First-principles data

With r2SCAN, we obtain for a rhombohedral U4Co3Ni(11-20) slab in R3m an electron work function of 3.84 eV.